First-principles data

According to PBEsol+SOC, VFeNi2 (P4/mmm) (-0.5% biaxial strain in the (001) plane) (remark: doubtful) has a magnetization M of 0.22 μB per atom. According to vdW-DF2, VMn2Si (P4/mmm) (+1.5% biaxial strain in the (001) plane) has a magnetization M of 0.23 μB per atom.